{"compound": "tetragonal cadmium beryllium sulfide (CdBeS2)", "space_group": "#115", "method": "r²SCAN", "remark": "without LO-TO splitting", "highest optical phonon frequency at Γ [1/cm]": 535}